Computed values

In the lab, KOs2O6 (Fd-3m) shows a band gap of 0 eV (β-pyrochlore, a metal, no gap).
Q: What does HSE give for pyrochlore KOs$_{2}$O$_{6}$?
A: The calculated band gap is 0.00 eV.

Q: What does B3LYP give for BaGa2Ge2O8 [P21/c]?
A: The calculated band gap is 5.43 eV.